We ran r²SCAN+rVV10 on the band of the torsion of NH2 bonded to Hf (mixed with the motion of the slab's own bonds; one mode per cell) at the reacting site after the step O-HfCl3* + NH3 → O-HfCl2(NH2)* + HCl (earlier: HfCl4 binds at O-H and loses Cl as HCl) on OH-terminated α-cristobalite SiO2(101) with 4.9 single Si-OH groups per nm² (computational cell 1.6 nm² in area) (remark: not checked against measurements; the product may have lower forms; less sure, as it couples to atoms that were held) and found that its infrared intensity per cell for polarization perpendicular to the surface is 0.9 km/mol.